{"formula": "MgInPuCl6", "sg": "P-31c", "xc": "HSE06 hybrid DFT", "calculated least direct gap [eV]": 3.18}
{"formula": "SrNaP", "sg": "P-62m", "xc": "r²SCAN+rVV10", "distance to the next valence band [eV]": 0.14}
{"formula": "TiCoGa", "sg": "P-62m", "xc": "r2SCAN meta-GGA", "plasma frequency [eV]": 2.00, "rms Fermi velocity [×10⁵ m/s]": 2.04, "resistivity times mean free path [×10⁻¹⁶ Ω m²]": 27.0, "lowest plasma frequency [eV]": 1.77, "highest plasma frequency [eV]": 2.40, "resistivity times mean free path along best axis [×10⁻¹⁶ Ω m²]": 19.6}
{"formula": "Ag2MgCa2", "sg": "P4/mbm", "xc": "r2SCAN meta-GGA", "interband ε2 (0.5 eV)": 59, "interband ε2 (0.75 eV)": 45, "interband ε2 (1 eV)": 38, "interband ε2 (1.25 eV)": 20, "interband ε2 (1.5 eV)": 12, "interband ε2 (2 eV)": 5.4}
{"formula": "YSc2Al", "sg": "Immm", "xc": "r2SCAN meta-GGA", "states at the Fermi level [per eV per atom]": 1.03}
{"formula": "C13H18BrNO2S", "sg": "P-1", "xc": "r²SCAN+rVV10", "electron mass (at 8° from c) [m_e]": 3.1, "electron mass (at 5° from the normal to the bc plane) [m_e]": 9.2, "electron mass (at 8° from the normal to the ac plane) [m_e]": 13}
{"formula": "C15H14O3", "sg": "Pc", "xc": "r²SCAN+rVV10", "calculated band gap [eV]": 2.42}
{"formula": "PdNb8", "sg": "Fmmm", "xc": "r2SCAN meta-GGA", "formation energy [eV per atom]": -0.05}